First-principles data

According to r²SCAN, against HSE06's band edges, a F interstitial defect (F_i) in AlTiO2(AsO4) (space group C2) has an E$_{C}$ − E$_{D}$ of 2.59 eV, a deepest defect level measured from the nearest band edge of 1.96 eV and an acceptor level above the VBM of 1.96 eV.
At the r²SCAN, against HSE06's band edges level, interstitial H in BaYCuS3 (space group Cmcm) shows an E$_{C}$ − E$_{D}$ of 0.43 eV, an acceptor level above the VBM of 1.69 eV and a deepest defect level measured from the nearest band edge of 0.43 eV.
According to r²SCAN+rVV10, against HSE06's band edges, $\mathrm{H_{i}}$ in BeSiAs$_{2}$ (space group Pmc2$_{1}$) has an E$_{C}$ − E$_{D}$ of 0.65 eV, an acceptor level above the VBM of 0.56 eV, a deepest defect level measured from the nearest band edge of 0.56 eV and a H⁺ interstitial formation energy at the valence band edge of 1.54 eV.
At the r²SCAN, against HSE06's band edges level, $\mathrm{Ga_{Ge}}$ in Ag$_{2}$BeGeS$_{4}$ (space group Pc) shows an E$_{C}$ − E$_{D}$ of 2.59 eV, an acceptor transition level of the dopant relative to the valence-band maximum of 0.13 eV and a deepest defect level measured from the nearest band edge of 0.13 eV.
According to r²SCAN+rVV10, against HSE06's band edges, a H interstitial defect (H_i) in HgBeTe2 (space group I-42d) has an E$_{C}$ − E$_{D}$ of 0.97 eV, an acceptor level above the VBM of 0.94 eV, a deepest defect level measured from the nearest band edge of 0.94 eV and a H⁺ interstitial formation energy at the valence band edge of 1.12 eV.
At the r²SCAN, against HSE06's band edges level, $\mathrm{H_{i}}$ in anti-K2NiF4-type Sr$_{4}$Sb$_{2}$O shows an E$_{C}$ − E$_{D}$ of 0.99 eV, an acceptor level above the VBM of 0.58 eV, a deepest defect level measured from the nearest band edge of 0.58 eV and a H⁺ interstitial formation energy at the valence band edge of 0.84 eV.
At the r²SCAN, against HSE06's band edges level, C on N's site in tetragonal CsN3 (space group I4/mcm) shows an E$_{C}$ − E$_{D}$ of 4.75 eV, an acceptor level above the VBM of 2.16 eV, a deepest defect level measured from the nearest band edge of 2.16 eV, a defect luminescence band maximum of 2.56 eV and a classical carrier capture barrier ΔE$_{b}$ of 2.14 eV.
At the r²SCAN, against HSE06's band edges level, Mn on Ge's site in β-cristobalite-type GeO2 (space group I-42d) shows an E$_{C}$ − E$_{D}$ of 3.14 eV, an acceptor level above the VBM of 4.03 eV and a depth of the deepest energy level introduced by manganese of 2.63 eV.
At the r²SCAN, against HSE06's band edges level, $\mathrm{Mn_{Fe}}$ in FeSi$_{6}$P$_{4}$ (space group P1) shows an E$_{C}$ − E$_{D}$ of 0.60 eV, an acceptor level above the VBM of 1.06 eV, a deepest defect level measured from the nearest band edge of 0.60 eV, an acceptor PL peak energy of 0.61 eV and a classical carrier capture barrier ΔE$_{b}$ of 0.63 eV.
At the r²SCAN+rVV10, against HSE06's band edges level, $\mathrm{H_{i}}$ in CuZnBeAlTe$_{4}$ (space group I$\bar{4}$) shows an E$_{C}$ − E$_{D}$ of 1.88 eV, an acceptor level above the VBM of 0.68 eV, a deepest defect level measured from the nearest band edge of 0.68 eV and a H⁺ interstitial formation energy at the valence band edge of 1.30 eV.
According to r²SCAN, against HSE06's band edges, $\mathrm{Na_{i}}$ in hexagonal barium titanate (space group P6$_{3}$/mmc) has an E$_{C}$ − E$_{D}$ of 0.08 eV and a deepest defect level measured from the nearest band edge of 0.08 eV.